Calculated properties

r2SCAN-D4//ωB97X-D3(BJ) gives the gas-phase DEA reaction AsH2I + e⁻ → AsH2⁻ + I (remark: not checked against measurements) a reaction threshold energy from thermochemistry at 0 K of 0.88 eV.
DFT (LDA) gives tetragonal (P42/nmc) Hf0.5Zr0.5O2 with La on 3.12% of the cation sites, Ga on 3.12% of the cation sites and compensating vacancies on 1.56% of the O sites (stress-free, one quasi-random Hf15Zr15LaGaO63 cell) (remark: the same calculation in r2SCAN+rVV10 missed its lab check; the cell is held, and may deform if free; linear only in small fields) a tr(ε^S)/3 (static, relative) of 34.9, a minimum principal value of the static relative permittivity tensor at fixed strain of 26.8, an intermediate principal static κ at fixed strain of 33.4 and a largest principal static dielectric constant at fixed strain of 44.5.
r2SCAN+rVV10 gives the band of the Si-H stretch of SiH bonded to two Ge and Si (one mode per cell) at the reacting site after the step Si2H6(g) → Si2H5* + H* (at the two atoms of one dimer (bare Si and bare Si)) on clean Si0.25Ge0.75(001)-2×1 (computational cell 2.5 nm² in area) (remark: not checked against measurements; this method's intensities are noisy on Si and Ge, and weak ones by twofold or more; the product may have lower forms) a surface-normal component of the infrared intensity per cell of 9.8 km/mol.
ωB97M(2)//PBE0-D3(BJ) gives the gas-phase reaction W(vinyl)F5 → WF5 + vinyl (remark: not checked against measurements) a ΔH_diss(298 K) of the bond of 240.1 kJ/mol.
transition-state theory on optB88-vdW//r2SCAN+rVV10 gives the reaction Mo(CO)6 → MoC6O6* (in which the surface's Si-O bond parts) on amorphous SiO2 after drying, with exposed, strained Si and a free OH coverage of 1.4 per nm² (in-plane cell area 1.45 nm², pressure of the gas 10 Pa) (remark: r2SCAN+rVV10 missed its lab check on sticking probabilities; one patch of a glass that a learned potential made; the slab has a lower form; with estimated vibrations) a log10(k/s⁻¹) from the adsorbed state at 250 °C of -1.3.
DFT (LDA) gives polar orthorhombic (Pca21) ZrO2 with Ce on 6.25% of the cation sites, with the dopants filling adjacent cation planes in turn, normal to the polar phase's c axis (stress-free, Zr30Ce2O64 cell, uniform polarization reversal with the polar and spacer layers swapping roles) (remark: not checked against measurements) a polarisation switching barrier of 24.1 meV per formula unit, an energy offset of the reversed-polarization state from the starting state, without dopant migration of -0.9 meV per formula unit and a P_s = ΔP/2 along the c axis of 53.0 μC/cm2.
RPBE//rev-vdW-DF2 gives the step H2* + Cl* → HCl* + H* on Rh(111) with a preadsorbed Cl coverage of 4.0 nm⁻² (slab area 1.01 × 10⁻¹⁴ cm² per cell) (remark: a stray imaginary mode, so a lower structure may lie near; DFT didn't follow the whole path; the top lies below the separated reactants or products) a transition-state energy relative to the separately adsorbed reactants of 0.20 eV.
transition-state theory on r2SCAN-D4//PBE0-D3(BJ) predicts that the gas-phase reaction Sr(dmap)2 + H2O → Sr(OH)(dmap) + Hdmap (dmap: 1-dimethylamino-2-propoxo) (remark: not checked against measurements; the saddle lies below the separated products; the reactants first form a complex; the barrier from the reactants' complex may be much higher) has a log10 of the rate per molecule in s⁻¹ at a co-reactant partial pressure of 100 Pa and 200 °C of 5.1, a log10 of the rate per molecule in s⁻¹ at a co-reactant partial pressure of 100 Pa and 300 °C of 6.0 and a log10 of the rate per molecule in s⁻¹ at a co-reactant partial pressure of 100 Pa and 400 °C of 6.6.
CCSD(T)//ωB97X-D3(BJ) predicts that the gas-phase dissociative ionization e⁻ + nPrNH2 → NH2CH2CH2 + CH3⁺ + 2 e⁻ (parent molecule: propylamine) has a reaction threshold energy from thermochemistry at 0 K of 13.58 eV.
r2SCAN+rVV10 gives single W atom on freestanding monolayer 1H-MoS2 with one Mo and three adjacent S atoms removed from the upper face (adsorption site on approach from below) (remark: this method missed its lab check) a height above the mid-plane of the sheet of -0.15 Å.
scalar-relativistic LDA predicts that the carbon–neon neutral-atom pair in isolation (lowest state found, referenced to the free atoms) (remark: not checked against measurements) has a pair potential V(r) at r = 0.3 Å of 664.8 eV, a pair potential V(r) at r = 0.35 Å of 473.1 eV, a pair potential V(r) at r = 0.4 Å of 338.4 eV, a pair potential V(r) at r = 0.45 Å of 243.1 eV, a pair potential V(r) at r = 0.5 Å of 175.8 eV and a pair potential V(r) at r = 0.6 Å of 94.42 eV.
transition-state theory on ωB97M-V//r2SCAN+rVV10 gives the reaction SiMe2(tBu)(NMe2) → SiMe2(tBu)* + NMe2* (SiMe2(tBu)(NMe2) = (tert-butyl)(dimethylamino)dimethylsilane) on amorphous Al2O3 with 7.2 OH per nm² (1.11 nm² cell, gas at 10 Pa) (remark: r2SCAN+rVV10 missed its lab check on sticking probabilities; a lower path may exist; one patch of a glass that a learned potential made; other bonds change too; the slab has a lower form; with estimated vibrations) a log10(k/s⁻¹) from the adsorbed state at 250 °C of -9.2.
rev-vdW-DF2//r2SCAN+rVV10 predicts that the reaction H* + H* → H2(g) (recombinative desorption) at an adatom and the nearest rest atom (Si-H and Ge-H) on otherwise clean Si(111)-2×2 with adatoms (1.54 nm² cell) (remark: not checked against measurements) has a reaction energy with products at infinite separation of 0.94 eV, an E_rxn, adsorbed final state, no desorption of 0.87 eV and an energy of desorption of the gaseous product of 0.08 eV.
PBE0-D3(BJ) gives the gas-phase reaction AlH3(NMe3) → AlH(NMe3) + H2 a magnitude of the imaginary frequency at the transition state of 1228 cm^-1, a shortest Al-H distance in the transition state (breaking bond) of 1.608 Å, a longest Al-H distance in the transition state (breaking bond) of 1.810 Å and a forming H-H bond length in the transition state of 1.208 Å.
CCSD(T)//ωB97X-D3(BJ) gives the gas-phase dissociation InH2Ph → InH2 + Ph (remark: not checked against measurements) a bond dissociation energy at 0 K of 3.26 eV.
RPBE predicts that the Σ13 (320) twin boundary in B20 CoSi (remark: not checked against measurements; the cut leaves faces that lie above the crystal's plain ones) has a separation energy of 3.07 J/m².
r2SCAN+rVV10 gives a freestanding TiO2 thin film with (001) surfaces and 10 cation layers derived from the orthorhombic α-PbO2-type structure (Pbcn) (indices based on a 4.5 × 5.5 × 4.9 Å unit cell, bare surfaces) (remark: not checked against measurements; the k-mesh can miss a band edge) an electron affinity E_vac − E_C (bulk E_C, avg. of both faces) of 4.40 eV.
rev-vdW-DF2 gives an ordered monolayer of the phosphonic acid C6H7O3P (R-PO(OH)2 → RPO3H* + ½ H2, R = phenyl) on clean Au(111) (packing density 3.92 molecules/nm², 2 per supercell) (remark: without the herringbone reconstruction) a number of adsorbate–surface bonds averaged over the molecules of 2 per molecule and an average length of the bonds between the molecule's oxygen and surface gold of 2.29 Å.
r2SCAN+rVV10 gives a shorted capacitor of wurtzite GaN (0001) between Hf-ended HfN(111) electrodes (8 cation planes thick, rock-salt HfN strained to fit the film, single domain) (remark: not checked against measurements; an interface reacted) an out-of-plane lattice strain in the center of the film relative to bulk under the same in-plane strain of -0.4 %.
CCSD(T)//ωB97X-D3(BJ) gives the gas-phase dissociative electron attachment e⁻ + AsBr3 → AsBr2⁻ + Br (remark: not checked against measurements; a ground state's spin is unsure) a reaction threshold energy from thermochemistry at 0 K of 0.53 eV.
LAK on r2SCAN geometries predicts that an O atom (of a hydroxyl; neighbours Zn at 1.95 Å (which has 4 O), Zn at 2.17 Å (4 O), In at 2.27 Å (6 O); H at 0.972 Å; 0.97 Å from the defect) at interstitial H (charge -1; as a hydroxyl; nearest metals Zn at 2.3 Å, In at 2.4 Å, Zn at 2.4 Å, Zn at 2.5 Å and Zn at 2.8 Å) in InGaZnO4 in the amorphous state (remark: such values missed their lab check; a learned potential made the glass; it may ionize in a larger cell; metals trap two of the electrons, and in HSE06 such forms are almost never as stable as charge +1; includes a lasting rearrangement of the glass) has a ¹⁷O quadrupolar coupling constant C_Q of -5.71 MHz and an EFG asymmetry parameter η of 0.32.
DFT (r2SCAN) gives an O atom (neighbours Ga at 1.83 Å (which has 3 O), Zn at 2.00 Å (4 O), Zn at 2.07 Å (4 O), Ga at 2.13 Å (5 O); 2.98 Å from the defect) at an O vacancy (charge +1; the missing O was bonded to 2 Ga and 1 Zn; nearest metals Ga at 1.7 Å, Ga at 1.7 Å, Zn at 2.2 Å, Zn at 2.7 Å and Zn at 3.6 Å) in amorphous oxide of Ga and Zn in the atomic ratio 1:2 (remark: not checked against measurements; a learned potential made the glass; this form is never the stable one in HSE06) an oxygen-17 isotropic hyperfine coupling (HFC) of -27.8 MHz, a principal ¹⁷O HFCC (smallest in magnitude) of -13.2 MHz, a ¹⁷O hyperfine principal value (intermediate in magnitude) of -13.6 MHz and a principal ¹⁷O HFCC (largest in magnitude) of -56.7 MHz.
DFT (r2SCAN) predicts that tetragonal (P42/nmc) ZrO2 with Sn on 6.25% of the cation sites and uncompensated vacancies on 1.56% of the O sites (stress-free, one quasi-random Zr30Sn2O63 cell) (remark: the same calculation in r2SCAN+rVV10 missed its lab check) has a relative energy with respect to the ferroelectric Pca2_1 phase of 16.4 meV per formula unit.
RPBE//rev-vdW-DF2 gives Ta(HI)(NH)I2* → Ta(NH)I2* + HI* on the N-terminated ε-TaN(10-11) surface (remark: only an estimate, as no saddle converged; the top lies below the separated reactants or products) an energy barrier for the surface reaction from the adsorbed initial state of -0.24 eV.